| Formula | Space group | System | observed | Functional | Remark | Result |
|---|---|---|---|---|---|---|
| HfTa4C3N | Cm | - | - | r2SCAN | - | DOS near E_F (about ±0.2 eV) 0.412 states/eV per atom |
| rhombohedral N9P | R-3 | - | - | LDA | - | average electron effective mass 1.89 m_0 |
| monoclinic Au3CdMn | P21/m | - | - | PBEsol | - | wavenumber of the lowest-lying optical phonon at the Brillouin zone centre (negative if imaginary) 44.76 cm⁻¹ |
| rhombohedral BaClPSr | R3m | - | - | TM | - | E_form -1.76 eV per atom |
| monoclinic Ca2O8SeW | P2/c | +2.25% uniaxial strain along [100] | - | HSE06+BSE | - | binding energy of the lowest zero-momentum exciton 1.500 eV; energy of the first bright exciton 4.888 eV; RI at 589 nm (incl. excitons) 1.938 |
| B2 rhodium aluminide | Pm-3m | +0.75% biaxial strain in the (001) plane | - | r2SCAN | - | DOS near E_F (about ±0.2 eV) 0.283 states/eV per atom; mean Fermi velocity ⟨v_F⟩ 5.557 10⁵ m/s; strain energy E_s 1.631 meV/atom; direction-averaged in-plane stress σ_ip (positive for tension) 2.834 GPa |
| hexagonal delafossite CuO2Y | - | - | - | PBEsol | doubtful: two programs disagree under PBEsol | k at 193 nm 0.738 |
| tetragonal CoFePd6 | P4/mmm | -2.25% biaxial strain in the (001) plane | - | PBEsol | - | strain energy E_s 10.07 meV/atom; direction-averaged in-plane stress σ_ip (positive for tension) -5.555 GPa |
| hexagonal BaCu2Pt3 | P6/mmm | - | - | r2SCAN | - | volume 18.0 Å³/atom |
| triclinic CaO5SrW | P1 | - | - | HSE06 | - | calculated smallest valence-to-conduction band gap at the same k-point 5.266 eV |
| monoclinic AgF6Rb2Tl | C2/m | +1% uniaxial strain along [100] | - | PET-OMAD-S (machine-learned potential) | - | strain energy E_s 0.149 meV/atom; uniaxial stress σ (positive in tension) 0.260 GPa |
| tetragonal Fe8Sn | I4/mmm | - | - | GAM | - | net spin moment 2.34 μ_B/atom |
| Ti2InTe4 | P2/m | on the lattice of Zr2InTe4 | - | SG4 | - | DOS near E_F (about ±0.2 eV) 0.904 states/eV per atom |
| rhombohedral AlCo3Ti2 | R-3m | - | - | SevenNet-l3i5 (machine-learned potential) | - | polycrystalline shear modulus in the Voigt-Reuss-Hill approximation 60.23 GPa; Young's modulus E in the Hill approximation 163.3 GPa; elastic constant C11 285.9 GPa; elastic constant C12 130.9 GPa; elastic constant C13 143.5 GPa; elastic constant C33 292.7 GPa |
| orthorhombic AuBa2Cd4Ir | Amm2 | - | - | SevenNet-l3i5 (machine-learned potential) | - | bulk modulus B_0 31 GPa |
| trigonal mercury selenide (HgSe) | P3221 | - | HgSe (F-43m): band gap 0.0 eV (zero-gap material) | HSE06 | - | calculated band gap E_g 2.03 eV |